With drift-diffusion with the PBEsol barrier (HSE06 oxide band edges), we obtain for TiN on 1.8 nm HfO2 and 0.75 nm SiO2, cap plane with 1 Al and 1 Y a transistor threshold voltage V_TH of -0.174 V and a channel charge Q_ch/q of 13.5 10¹²/cm².